Computed values

formula & symmetry & system & functional & remark & result \\
\hline
C₂H₃AuClN & P2₁/m, no. 11 & under 0.5 GPa & optB88-vdW & - & hole mass (harmonic mean over directions) 2.595 m_e \\
ordered Cs₀.₂₅Rb₀.₇₅GdO₂ & R-3m, no. 166 & - & HSE06 & - & hole mass (harmonic mean over directions) 1.013 m_e; shear modulus (Hill average) 45.10 GPa; Young's modulus (Hill average) 114.1 GPa; elastic constant C11 181.6 GPa; elastic constant C12 53.79 GPa; elastic constant C13 32.30 GPa \\
C₄H₆I₂N₂Zn & Cmcm, no. 63 & under 8 GPa & GLLB-SC & doubtful & hole mass (harmonic mean over directions) 0.597 m_e \\
Cs₂SiAsP & Ima2, no. 46 & - & r²SCAN & - & hole mass (harmonic mean over directions) 0.772 m_e \\
C7H4NiO2S7 & C2/c & at 1 GPa & vdW-DF-cx & doubtful & hole mass (harmonic mean over directions) 3.169 m_e \\
ScZrTaO6 & P42nm & +1.5% shear strain between [001] and [110] & mBEEF & - & hole mass (harmonic mean over directions) 2.149 m_e \\
ordered Cs₀.₂₅Rb₀.₂₅K₀.₅CaP & I4mm, no. 107 & - & GGA-PBEsol & - & hole mass (harmonic mean over directions) 0.820 m_e \\
ordered K₀.₅Na₀.₅SrCl₃ & R3, no. 146 & (10-10) biaxial strain, ε_∥ = -2.4%, ε_⊥ = 0 & HSE06 & doubtful & hole mass (harmonic mean over directions) 1.570 m_e \\
Ca₂MoO₅ & C2, no. 5 & - & GGA-PBEsol & doubtful & hole mass (harmonic mean over directions) 2.358 m_e \\
ordered Ta₁.₅Nb₀.₅O₅ & Cm, no. 8 & ε_biax = -1.6% in the (001) plane & vdW-DF-cx & doubtful & hole mass (harmonic mean over directions) 2.128 m_e \\
B₅NPAs₃ & Imm2, no. 44 & - & r²SCAN & - & hole mass (harmonic mean over directions) 0.269 m_e \\
NaScAg2Cl6 & R3 & at 6 GPa & GGA-PBEsol & doubtful & hole mass (harmonic mean over directions) 2.485 m_e \\
C₂₈H₁₂F₄N₄O₂S₂ & P-1, no. 2 & under 3 GPa & HSE06+D3(BJ) & doubtful & hole mass (harmonic mean over directions) 0.962 m_e \\
C₁₄H₈S₆ & P2₁/c, no. 14 & under 1 GPa & r2SCAN+D4 & - & hole mass (harmonic mean over directions) 1.982 m_e \\
ordered Ga₀.₈Al₀.₂As & I-4, no. 82 & ε_biax = +0.5% in the (001) plane & r²SCAN & - & hole mass (harmonic mean over directions) 0.170 m_e; energy relative to the unstrained cell 0.383 meV/atom; mean in-plane stress, positive in tension 0.609 GPa \\
NiB₂SiO₆ & R-3, no. 148 & - & r²SCAN & doubtful & hole mass (harmonic mean over directions) 4.586 m_e \\